monoclinic Ga4Ag2Sc3 (C2/m); PBEsol; density of states within about 0.2 eV of the Fermi level: 0.592 states/eV per atom
Sr2LaRh (R3m), (11-20) surface, 4.1 Å film; N12 (remark: doubtful: the cells may differ in a second way, such as a distortion that only some of them made, so their differences needn't come from the stated change); density of states within about 0.2 eV of the Fermi level: 1.246 states/eV per atom
NbMo5 (C2/m), (010) surface, 8.9 Å film; r2SCAN (remark: doubtful); density of states within about 0.2 eV of the Fermi level: 0.705 states/eV per atom
tetragonal Cu5Mo (P4/mmm); rMS-RPBEl; density of states within about 0.2 eV of the Fermi level: 0.447 states/eV per atom
CsCl-type AgLa (Pm-3m), (110)-oriented surface, film thickness 8.0 Å; r2SCAN; density of states within about 0.2 eV of the Fermi level: 1.024 states/eV per atom
orthorhombic In2IrSr (Cmcm), (001)-oriented surface, film thickness 16.1 Å; r2SCAN; density of states within about 0.2 eV of the Fermi level: 0.504 states/eV per atom
hexagonal SnAuLa (P63mc), (11-20)-oriented surface, film thickness 9.5 Å; r2SCAN; density of states within about 0.2 eV of the Fermi level: 0.311 states/eV per atom
Ta8W (I4/mmm), (100) surface, 19.6 Å film; PBEsol; density of states within about 0.2 eV of the Fermi level: 0.979 states/eV per atom
orthorhombic Au3Zr (Pmmn); PBEsol; density of states within about 0.2 eV of the Fermi level: 0.475 states/eV per atom
La6CN2 (P-1), (110) surface, 9.2 Å film; r2SCAN; density of states within about 0.2 eV of the Fermi level: 0.907 states/eV per atom
orthorhombic Cu2Au3 (Immm), (001)-oriented surface, film thickness 22.5 Å; TM; density of states within about 0.2 eV of the Fermi level: 0.295 states/eV per atom
B2 AlY, (110)-oriented surface, film thickness 10.1 Å; vdW-DF3-opt1; density of states within about 0.2 eV of the Fermi level: 0.629 states/eV per atom
tetragonal TaZrSi (I4/mmm), (001)-oriented surface, film thickness 14.6 Å; GAM (remark: doubtful); density of states within about 0.2 eV of the Fermi level: 0.599 states/eV per atom
tetragonal CuNb2Ti (P4mm); PBEsol; density of states within about 0.2 eV of the Fermi level: 0.939 states/eV per atom; mean Fermi velocity: 3.392 10⁵ m/s; shear modulus (Hill average): 50.87 GPa; Young's modulus (Hill average): 137.6 GPa; elastic constant C11: 220.9 GPa; elastic constant C12: 146.9 GPa
GaZnNi4Hf2, thin film exposing the (10-10) face, about 10 Å thick, with cobalt in place of the outermost nickel; HSE06 (remark: doubtful); density of states within about 0.2 eV of the Fermi level: 0.352 states/eV per atom
RuMo2Nb3, thin film exposing the (010) face, approximately 14 Å thick, {110} in cubic notation, with cobalt replacing the outermost ruthenium; PBEsol; density of states within about 0.2 eV of the Fermi level: 0.830 states/eV per atom; spin polarisation near the Fermi level: 0.17 %
Ga2S2Te (R-3m), sheet, 2 layers; HSE06+D3(BJ); density of states within about 0.2 eV of the Fermi level: 0.186 states/eV per atom
rhombohedral TiTaSi2 (R-3m), (11-20)-oriented surface, film thickness 7.1 Å; r2SCAN; density of states within about 0.2 eV of the Fermi level: 0.702 states/eV per atom
orthorhombic CuIr2Sc3 (Cmmm); PBEsol; density of states within about 0.2 eV of the Fermi level: 0.528 states/eV per atom; shear modulus (Hill average): 61.59 GPa; Young's modulus (Hill average): 162.4 GPa; Poisson's ratio (Hill average): 0.318; longitudinal speed of sound in a polycrystal: 4.837 km/s; transverse speed of sound in a polycrystal: 2.497 km/s
rhombohedral Sr2P (R-3m), (11-20)-oriented surface, film thickness 11.1 Å; r2SCAN+rVV10; density of states within about 0.2 eV of the Fermi level: 0.333 states/eV per atom
MgB2 (magnesium diboride), thin film exposing the (10-11) face, film thickness ~11 Å; LDA; density of states within about 0.2 eV of the Fermi level: 0.272 states/eV per atom
monoclinic Al2Cu4Sr3 (C2/m), (110)-oriented surface, film thickness 8.0 Å; optB88-vdW; density of states within about 0.2 eV of the Fermi level: 0.631 states/eV per atom
trigonal Pd2ZrBaSb2 (P-3m1); HSE06; density of states within about 0.2 eV of the Fermi level: 0.317 states/eV per atom
Fe3Co2Ni (P4mm), (110) surface, 5.2 Å film; HISS; density of states within about 0.2 eV of the Fermi level: 0.157 states/eV per atom; spin polarisation near the Fermi level: 50.48 %; largest spin moment on one atom: 3.372 μB
rhombohedral InRh2Ba (R-3m), (11-20)-oriented surface, film thickness 11.5 Å; r2SCAN; density of states within about 0.2 eV of the Fermi level: 0.585 states/eV per atom
Nb6CP2 (C2/m); HSE06; density of states within about 0.2 eV of the Fermi level: 0.346 states/eV per atom
tetragonal AgTiZr (P4/nmm), (100)-oriented surface, film thickness 10.4 Å; LDA; density of states within about 0.2 eV of the Fermi level: 1.237 states/eV per atom
monoclinic Zr2SeTe3 (Pm); LDA; density of states within about 0.2 eV of the Fermi level: 0.244 states/eV per atom
Ag4CuIn (P4/mmm); optPBE-vdW; density of states within about 0.2 eV of the Fermi level: 0.287 states/eV per atom
tetragonal Au2Yb (I4/mmm), (110)-oriented surface, film thickness 5.2 Å; PBEsol (remark: doubtful); density of states within about 0.2 eV of the Fermi level: 3.718 states/eV per atom
Ti4MoCo3 (P4/mmm), (110) surface, 8.5 Å film; r2SCAN; density of states within about 0.2 eV of the Fermi level: 0.747 states/eV per atom
trigonal Co9WTa2 (P-3m1), (0001)-oriented surface, film thickness 18.6 Å; PBEsol; density of states within about 0.2 eV of the Fermi level: 1.155 states/eV per atom